compound	space group	case	method	result
CuAu-ordered Ga₀.₅Al₀.₅As	P-4m2	-	HSEsol, of the electrons alone, at long wavelengths	linear birefringence 0.001; refractive index (RI) 3.072
Sc₄GeS₂	I4/mmm	-	r²SCAN	compression modulus 82 GPa
Mn₂TaB₄	Immm	-	r²SCAN	V/N 9 Å³/atom
LiYbSb	Pnma	(001) surface	r²SCAN+rVV10	work function φ 3.4 eV